Simulation summary

Crystal	Case	Method	Result
the product complex of the gas-phase silylation MoH2Cp2 + Si2Cl6 → MoH(SiCl3)Cp2 + SiHCl3	singlet	ωB97X-D3(BJ)	Mo-H distance (bond that the reaction breaks) 4.02 Å; Mo-H Mayer bond order (bond that the reaction breaks) 0.00; Si-Si distance (bond that the reaction breaks) 4.58 Å; Si-Si Mayer bond order (bond that the reaction breaks) 0.00; Mo-Si distance (bond that the reaction forms) 2.45 Å; Mo-Si Mayer bond order (bond that the reaction forms) 0.95
product complex of the gas-phase ligand exchange MoH2Cp2 + SiCl4 → MoHCp2Cl + SiHCl3	singlet	ωB97X-D3(BJ)	Mo-H distance (bond that the reaction breaks) 3.67 Å; Mo-H Mayer bond order (bond that the reaction breaks) 0.00; Si-Cl distance (bond that the reaction breaks) 3.82 Å; Si-Cl Mayer bond order (bond that the reaction breaks) 0.00; Mo-Cl distance (bond that the reaction forms) 2.46 Å; Mo-Cl Mayer bond order (bond that the reaction forms) 0.80